rev-vdW-DF2 predicts that W((CH3)3CN)* → W* + (CH3)3CN* on W(110) (remark: the saddle has no imaginary mode on a rigid slab; the path may not begin at the reactant's pose) has a W-C distance in the transition state (breaking bond) of 2.77 Å, a net Bader charge on the adsorbate in the transition state of -1.04 e and a zero-point correction to the forward barrier of -0.02 eV.